Calculated properties

| crystal | theory | remark | energy barrier for passing through the monolayer from its lowest-energy site [eV] |
|---|---|---|---|
| one Mn atom on free-standing pristine monolayer 1H-WSe2, at 4% biaxial tension | RPBE on r2SCAN+rVV10 geometries | not checked against measurements; assumes that the spin changes freely | 1.36 |
| Zr single atom + V_S(top) in free-standing 1T-SnS₂ monolayer | RPBE on r2SCAN+rVV10 geometries | not checked against measurements; may not be converged; the highest hop lies on one face, not in the crossing; a lower state that displaces an atom of the sheet isn't counted | 2.58 |
| Nb adatom on suspended single-layer 1H-MoS₂ with a single Re_Mo substitution | HSE06+rVV10 on r2SCAN+rVV10 geometries | not checked against measurements; assumes that the spin changes freely; a lower state that displaces an atom of the sheet isn't counted | 2.14 |
| one Sc atom on a free-standing octahedral (1T) TiS₂ monolayer missing one S atom from the upper face and a nearest S atom from the lower face | rev-vdW-DF2 on r2SCAN+rVV10 geometries | not checked against measurements; the empty opening is metastable; assumes that the spin changes freely; at its deepest site the atom has taken the place of one Ti, which it pushed off | 1.17 |